DFT results

PW91 gives tetragonal rutile VO$_{2}$ a net magnetic moment of 0.33 μB per atom.

PBE0@PBE gives GeBiSb$_{3}$Te$_{7}$ (space group P3m1) (under biaxial strain of +0.75% in the (0001) plane) (remark: doubtful: the step to a band edge, which was taken from another method's bands, may not hold here) a calculated band gap of 1.05 eV.

DFT-LDA gives GeSc$_{2}$TiO$_{6}$ (space group R3) (+2% (0001) biaxial strain, out-of-plane dimension fixed) a mean distance to the nearest neighbour of 2.006 Å, a shortest distance from O to its first shell of neighbours of 1.890 Å and a longest distance from O to its first shell of neighbours of 2.183 Å.

revPBE+SOC predicts that Zn$_{2}$Mg$_{2}$S$_{3}$Se (space group P3m1) has a mean electron effective mass of 0.21 electron masses.